Calculated properties

Re2OsC in P-6m2
functional: r2SCAN
remark: with spin-orbit coupling
energy above competing phases: 44 meV/atom

paracelsian (BaAl2Si2O8)
functional: r2SCAN
density: 3.33 g/cm³
energy above competing phases: -51 meV/atom
cohesive energy: 6.45 eV/atom
observed: density 3.34 g/cm³ (paracelsian, 298 K, X-ray diffraction)

(SF3)(BF4) in R3
functional: r2SCAN+rVV10
bulk modulus: 7 GPa

(NO2)W2F13 in P-1
functional: HSE06
computed band gap: 6.0 eV